crystal & symmetry & system & functional & result \\
\hline
orthorhombic MoCu & Pmmn, no. 59 & - & PET-MAD-S 1.6 (machine-learned potential) & volume 14.0 Å³/atom \\
InGaAl2N4 & R-3m & -2% uniaxial strain along [0001] & r2SCAN & lattice constant a 3.008 Å; lattice constant c 29.07 Å; density 6.442 g/cm³; mean distance to the nearest neighbour 2.086 Å; shortest distance from N to its first shell of neighbours 2.048 Å; longest distance from N to its first shell of neighbours 2.251 Å \\